## penroseite (nickel diselenide)
DFT (PBE) results
shear modulus: 39 GPa
tensile modulus: 102 GPa

## CuIrS3 (space group P3m1, No. 156)
DFT (r2SCAN) results
shear modulus: 59 GPa
tensile modulus: 153 GPa

## Sc2TaCu2P4 (space group P-3m1, No. 164)
DFT (r2SCAN) results
shear modulus: 74 GPa
tensile modulus: 185 GPa

## Mg3Hf3Os2In2 (space group P4/mmm, No. 123)
DFT (r2SCAN) results
shear modulus: 36 GPa
tensile modulus: 95 GPa

## gallium sesquitelluride (space group Cc, No. 9)
DFT (r2SCAN) results
shear modulus: 18 GPa
tensile modulus: 45 GPa

## CaMnSn (space group P4/nmm)
DFT (r2SCAN) results
shear modulus: 34 GPa
tensile modulus: 83 GPa

## GdYN2 (space group R-3m, No. 166)
DFT (r2SCAN) results
shear modulus: 121 GPa
tensile modulus: 292 GPa

## ordered Rb0.875Li0.125C6Cl (space group Pm, No. 6)
r²SCAN+rVV10 results
shear modulus: 55 GPa
tensile modulus: 136 GPa

## VCr4Al2C3 (space group R-3m, No. 166), without spin polarization
DFT (r2SCAN) results
shear modulus: 142 GPa
tensile modulus: 350 GPa

## Li2Mo5Ga (space group P4/mmm, No. 123)
DFT (PBE) results
shear modulus: 56 GPa
tensile modulus: 148 GPa

## Re7Os2B3 (space group P-6m2, No. 187)
DFT (r2SCAN) results
shear modulus: 224.8 GPa
tensile modulus: 565 GPa

## AlV(BO3)2 (space group R-3, No. 148)
r²SCAN+U results
shear modulus: 123 GPa
tensile modulus: 310 GPa